{"formula": "corundum (Al2O3)", "case": "C_Al–Vac_Al complex, charge +2, spin 2, about C1 symmetry, nucleus: O with 4 Al at 1.87 to 1.99 Å, 6.24 Å from the atom with the most spin", "xc": "r²SCAN on HSE06 geometries", "remark": "the ground state is unsure", "quadrupolar coupling constant χ of oxygen-17 [MHz]": 3.12, "Voronoi spin population of the atom [electrons]": 0.140}
{"formula": "alpha-quartz SiO2", "sg": "No. 154", "case": "Al_Si–B_Si complex, charge -1, spin 1/2, about C1 symmetry, nucleus: O with 1 Si at 1.57 Å and 1 Al at 1.70 Å, 2.84 Å from the atom with the most spin", "xc": "r²SCAN on HSE06 geometries", "remark": "HSE06, which gave the structure, may spread the hole too far", "quadrupolar coupling constant χ of oxygen-17 [MHz]": -3.34, "Voronoi spin population of the atom [electrons]": 0.038}